First-principles data

reaction Mo(N(CH3)2)4* → Mo(N(CH3)2)3* + N(CH3)2* on Si-terminated tetragonal MoSi2(112) by r2SCAN+rVV10//rev-vdW-DF2 (remark: this method puts whole depositions too far uphill) -> reaction energy (each species adsorbed separately) -2.62 eV
(10-10) face of beta-Si3N4 carrying 4.5 NH2 and 4.5 NH groups per square nanometer, etch step (*N)2SiF2 + HF(g) → (*N)SiF3 + *NH (HF breaking the Si-N back bond; once the site has reacted with 1 HF), 1.32 nm² cell by transition-state theory on HSE06-D3(BJ)//r2SCAN+rVV10 (remark: r2SCAN+rVV10 missed its lab check on barriers) -> log10 of the rate of crossing the barrier in s⁻¹ (from the gas at 1 Torr, per free site, 250 °C) -8.4, log10 of the rate of crossing the barrier in s⁻¹ (from the gas at 1 Torr, per free site, 600 °C) -4.1, log10 of the rate constant of crossing the barrier in s⁻¹ (from the adsorbed state, 25 °C) -20.8, log10 of the rate constant of crossing the barrier in s⁻¹ (from the adsorbed state, 250 °C) -6.7, log10 of the rate constant of crossing the barrier in s⁻¹ (from the adsorbed state, 600 °C) 0.8
bare α-quartz SiO2(0001), closed by siloxane bridges, surface O atom (bonded to Si, and to Si of the adsorbate; 0.7 Å above the adsorbate-free surface's top heavy atom) beside the adsorbed product of the step SiMe3(NMe2) → SiMe3* + NMe2*, coverage 0.70 per nm² by r2SCAN+rVV10 (remark: the product may have lower forms) -> bond length O-Si 1.59 Å, bond length O-Si (to the adsorbate) 1.67 Å
a-GaZnO (Ga:Zn = 5:1), O atom (bonded to 2 Ga and 1 Zn; 3.55 Å from the defect) at an O vacancy holding two H (charge 0; as two H on metals; the missing O was bonded to 3 Ga; nearest metals Ga at 1.7 Å, Ga at 1.9 Å, Ga at 2.1 Å, Zn at 2.9 Å and Ga at 3.0 Å) by LAK on r2SCAN geometries (remark: such values missed their lab check; a learned potential made the glass) -> quadrupole coupling C_Q of ¹⁷O 5.08 MHz
bare a-Al2O3 surface, F atom (in F5W; bonded to W, and to Al of the surface; F-W 2.12 Å, F-surface Al 1.78 Å) of reacted WF6 (split into F5W (on Al and O) and F (on Al)), coverage 0.90 per nm² by HSE06 ΔSCF on r2SCAN+rVV10 geometries (remark: its lab check passed, but had no case like this; one small patch, and a learned potential made the glass; other products may be lower; less sure, as electrons probably drifted into a level that the hole pulls down) -> core-level F 1s binding energy (from the vacuum level of the adsorbate-free surface, calibrated to one measured line) 692.70 eV
ReF6 + HI → ReF5I + HF (gas-phase protonolysis) by transition-state theory with Eckart tunneling on PW6B95-D3(BJ)//ωB97X-D3(BJ) (remark: the same calculation in ωB97M-V missed its lab check on rates; strong spin-orbit coupling is left out) -> log10 of the rate constant in cm³ molecule⁻¹ s⁻¹ (100 °C, high-pressure limit) -28.1, log10 of the rate constant in cm³ molecule⁻¹ s⁻¹ (200 °C, high-pressure limit) -25.0, log10 of the rate constant in cm³ molecule⁻¹ s⁻¹ (300 °C, high-pressure limit) -22.9, log10 of the rate constant in cm³ molecule⁻¹ s⁻¹ (400 °C, high-pressure limit) -21.4
strontium-doped Hf0.5Zr0.5O2 in the polar Pca2_1 phase, Sr on 6.25% of cation sites with compensating V_O on 3.12% of O sites, (111) film at +2% biaxial strain, one quasi-random Hf15Zr15Sr2O62 cell, uniform polarization reversal with the polar and spacer layers swapping roles by HSE06 on r2SCAN+rVV10 geometries (remark: not checked against measurements) -> switching barrier 31.8 meV per formula unit
a-GaZnO (Ga:Zn = 1:1), O atom (of a hydroxyl; neighbours Ga at 1.92 Å (which has 4 O), Ga at 1.95 Å (4 O); H at 0.974 Å; 0.97 Å from the defect) at an O vacancy holding two H (charge +2; as one H on metal and a hydroxyl; the missing O was bonded to 2 Ga and 1 Zn; nearest metals Ga at 1.9 Å, Ga at 1.9 Å, Ga at 3.5 Å, Zn at 3.8 Å and Ga at 3.8 Å) by HSE06 on r2SCAN geometries (remark: such values missed their lab check; a learned potential made the glass; includes a lasting rearrangement of the glass; the sign means little, as η is near 1) -> quadrupole coupling C_Q of ¹⁷O 7.52 MHz, field-gradient asymmetry η 0.80
bare p(2×2) buckled-dimer (100) surface of silicon modified by adding 5.1 bromine atoms per square nanometer, recoil ejection of SiBr from the surface, kick along the outward normal to the group SiBr as a whole, which has 3 Si-Si bonds to the surface and whose Si lies 2.10 Å below the highest atom, 1.18 nm² cell at 0 K by r²SCAN -> mean length of its Si-Si bonds to the surface (before the kick) 2.37 Å, Si-Br bond length within the group (before the kick) 2.23 Å, total Bader charge of the group (before the kick) 0.01 e
wurtzite AlN, P_N, neutral by r2SCAN + T-matrix (remark: not checked against measurements) -> lowest resonant phonon-scattering frequency (sharp or broad, from the scattering phase shifts) 5.4 THz
HfS2 (space group P-3m1), 1T polytype, in shear on (0001) along [-1100], other stresses relaxed by r2SCAN+rVV10 (remark: the indices depend on the axes' setting, which may be turned 180° about c from the usual one) -> gap between the layers (at 14% shear strain) 3.230 Å, gap between the layers (at 17.5% shear strain) 3.322 Å
wurtzite ZnO (space group P63mc), Cu on Zn's site next to Si on Zn's site, charge +2, spin 1/2, about C1 symmetry, nucleus: O with 4 Zn at 1.96 to 1.98 Å, 4.88 Å from the atom with the most spin by DD-PBE0 on HSE06 geometries -> isotropic ¹⁷O hyperfine coupling a -1.35 MHz, axial ¹⁷O hyperfine coupling b (A∥ = a + 2b) -0.67 MHz, quadrupole coupling eQVzz/h of ¹⁷O -0.26 MHz, net spin on the atom (in its Voronoi cell) 0.003 electrons
H2O2 on anatase TiO2(101) fluorinated to 5.2 nm⁻² terminal F plus 5.2 nm⁻² bridging F, coverage 0.86 per nm², intact by RPBE-D3//r2SCAN+rVV10 (remark: not checked against measurements) -> adsorption energy (negative if bound) -0.15 eV
the reaction Rh(EtCp)(chd)* → Rh(EtCp)* + chd* on Rh(211) precovered with 1.1 (EtCp) per nm², 1.78 nm² cell, chd: 1,3-cyclohexadiene by rev-vdW-DF2 (remark: this method missed its lab check on clean surfaces' barriers; DFT didn't follow the whole path) -> energy of the transition state relative to the gas-phase reactant -2.98 eV, energy of the transition state less that on the clean surface, both relative to the gas 0.52 eV
a single Co adatom on Mo(110) with Zn in a quarter of its top layer by transition-state theory on r2SCAN+rVV10 (remark: not checked against measurements; the added element's arrangement is assumed; the prefactor is assumed, and may be tenfold off) -> rate per path of exchange with a surface atom (25 °C) 0.12 s⁻¹, rate per path of exchange with a surface atom (100 °C) 55 s⁻¹, rate per path of exchange with a surface atom (250 °C) 61000 s⁻¹, rate per path of exchange with a surface atom (400 °C) 3e+06 s⁻¹
hafnon (HfSiO4), F_O–P_Si, charge -1, spin 1/2, about C1 symmetry, nucleus: O with 1 Si at 1.66 Å and 2 Hf at 2.11 to 2.12 Å, 2.71 Å from the atom with the most spin by HSE (remark: this charge is never the stable one) -> isotropic ¹⁷O hyperfine coupling a -15.3 MHz, axial ¹⁷O hyperfine coupling b (A∥ = a + 2b) -1.82 MHz, quadrupole coupling eQVzz/h of ¹⁷O -2.44 MHz, field-gradient asymmetry η 0.48, net spin on the atom (in its Voronoi cell) 0.012 electrons, net s spin on the atom (in its PAW sphere) 0.002 electrons